| crystal | space group | functional | CaGaAlS₄–CaGaAlSe₄ mixing energy (Cmcm endmembers as reference) [meV atom⁻¹] |
|---|---|---|---|
| Al₂Ga₂Ca₂Se₇S | Pm, No. 6 | HSE06 | -0.044 |